Calculated properties

Ag2MgGeTe4 (#121) | DFT-r2SCAN | formation energy per atom -0.3 eV/atom
K2Ga2Sb2O7 (#147) | DFT-r2SCAN | electronic part of the relative permittivity at the r²SCAN level 3.11